## monoclinic LaErS<sub>3</sub> in P2<sub>1</sub>/m
r²SCAN results
NN Er–S separation: 2.62 Å
NN La–S separation: 2.87 Å